According to DFT-r2SCAN, hafnium(IV) sulfide (No. 166) (temperature: 600, doping: 21) has a conductivity mass with 10²¹ electrons per cm³ at 600 K of 0.59 mₑ, a complexity factor with 10²¹ electrons per cm³ at 600 K of 4.6, a peak power factor with electrons at 600 K for 10 fs along the best axis of 54.6 μW/(cm K²), a conductivity mass with 10²¹ holes per cm³ at 600 K of 0.96 mₑ, a complexity factor with 10²¹ holes per cm³ at 600 K of 2.9 and a peak power factor with holes at 600 K for 10 fs along the best axis of 44.0 μW/(cm K²).
According to DFT-r2SCAN, sodium tetrathiovanadate (No. 217) (temperature: 600, doping: 21) has a conductivity mass with 10²¹ electrons per cm³ at 600 K of 1.64 mₑ, a complexity factor with 10²¹ electrons per cm³ at 600 K of 1.5, a peak power factor with electrons at 600 K for 10 fs along the best axis of 22.9 μW/(cm K²), a conductivity mass with 10²¹ holes per cm³ at 600 K of 1.13 mₑ, a complexity factor with 10²¹ holes per cm³ at 600 K of 2.7 and a peak power factor with holes at 600 K for 10 fs along the best axis of 35.0 μW/(cm K²).
At the DFT-r2SCAN level, titanium triselenide (No. 59) (temperature: 600, doping: 21) shows a conductivity mass with 10²¹ electrons per cm³ at 600 K of 0.71 mₑ, a complexity factor with 10²¹ electrons per cm³ at 600 K of 8.1, a peak power factor with electrons at 600 K for 10 fs along the best axis of 215.9 μW/(cm K²), a conductivity mass with 10²¹ holes per cm³ at 600 K of 0.98 mₑ, a complexity factor with 10²¹ holes per cm³ at 600 K of 1.6 and a peak power factor with holes at 600 K for 10 fs along the best axis of 48.5 μW/(cm K²).
At the DFT-r2SCAN level, PbPtF6 (No. 166) (temperature: 600, doping: 21) shows a conductivity mass with 10²¹ electrons per cm³ at 600 K of 1.29 mₑ, a complexity factor with 10²¹ electrons per cm³ at 600 K of 1.4, a peak power factor with electrons at 600 K for 10 fs along the best axis of 18.4 μW/(cm K²), a conductivity mass with 10²¹ holes per cm³ at 600 K of 5.34 mₑ, a complexity factor with 10²¹ holes per cm³ at 600 K of 0.8 and a peak power factor with holes at 600 K for 10 fs along the best axis of 41.9 μW/(cm K²).